At the rev-vdW-DF2//r²SCAN+rVV10 level, the etch step (*O)3SiF + HF(g) + H2O(g) → (*O)2SiF2 + *OH + H2O(g) (HF breaking the Si-O back bond, with H2O as the proton's relay; biaxially strained by -2%) on α-cristobalite SiO2(101) with 4.9 single silanols per nm² (1.57 nm² cell) (remark: r2SCAN+rVV10 missed its lab check on barriers) shows a barrier height ΔE‡ above the adsorbed pre-reaction complex of 1.33 eV, a transition-state energy relative to the separated reactants of 0.07 eV and an Ea,rev (from adsorbed products) of 0.42 eV.
According to RPBE//r²SCAN+rVV10, the etch step (*Si)3SiBr + Cl(g) → Si-Cl-Si, with the radical bridging the two atoms whose bond has parted (Cl• breaking the Si-Si back bond) on Si(111), with one Br on each top Si atom (1.15 nm² cell) (remark: r2SCAN+rVV10 missed its lab check on barriers; a higher saddle may lie on the way; a lower path may exist; any barrier to the etchant's arrival is left out; semilocal DFT tends to lower or remove radicals' barriers; the gas has taken charge in one state, which semilocal DFT tends to put too low; the saddle covers only a later part of the step) has a barrier height measured from the adsorbed state of 1.63 eV.
At the ωB97M-V//r²SCAN+rVV10 level, the reaction Ge-H* + ZrCp(NMe2)3 → Ge-Zr(C5H5)(NMe2)2* + HNMe2 (ligand exchange on a hydrogen-ended surface) on H-terminated Ge(100)-(2×1) with one H per dimer atom (lateral cell area of 1.28 nm²) (remark: not checked against measurements; a lower path may exist) shows a ΔE‡ (from the adsorbed state) of 0.44 eV, a transition-state energy relative to the separated reactants of -0.36 eV, an Ea,rev (from adsorbed products) of 0.98 eV and an overall barrier height, largest energy difference between any state and a later, higher one, counting desorption of 0.61 eV.
At the RPBE//r²SCAN+rVV10 level, the reaction O-Ta(NtBu)(NEt2)2* + H2O → O-Ta(NtBu)(NEt2)(OH)* + HNEt2 (co-reactant's ligand exchange; following O-H* + Ta(NtBu)(NEt2)3 → O-Ta(NtBu)(NEt2)2* + HNEt2; the grafted Ta is bonded to one O and two OH of the surface) on hydroxylated α-Al2O3(0001), with 15.3 bridging OH per nm² (1.37 nm² cell) (remark: r2SCAN+rVV10 missed its lab check on barriers; a higher saddle may lie on the way; a lower path may exist) shows an intrinsic activation energy (adsorbed state to transition state) of 1.16 eV, a transition-state energy relative to the separated reactants of 0.95 eV and an activation barrier for the reverse reaction, starting from the adsorbed products of 0.63 eV.
At the r²SCAN+rVV10 level, the etch step (*N)2(*NH)Si(OCH3) + HF(g) + H2O(g) → (*N)2(*NH)SiF + CH3OH(g) + H2O(g) (HF replacing OCH3, with H2O as the proton's relay) on NH2/NH-terminated β-Si3N4(0001) (6.0 NH2/nm², 6.0 NH/nm²) (1.50 nm² slab model) (remark: this method missed its lab check on barriers; a lower path may exist; a proton is already shared or passed in the adsorbed state) shows a barrier height ΔE‡ above the adsorbed pre-reaction complex of 1.76 eV.